{"compound": "NH3 on dehydrated amorphous SiO2 with strained, exposed Si and 1.4 free OH/nm²", "system": "undissociated, 0.69 molecules/nm²", "method": "HSE06-D3//r2SCAN+rVV10", "remark": "the same calculation in r2SCAN+rVV10 missed its lab check; one small patch, and a learned potential made the glass; the surface is metastable, as it has a lower form", "binding energy to the surface (negative if bound) [eV]": -1.54}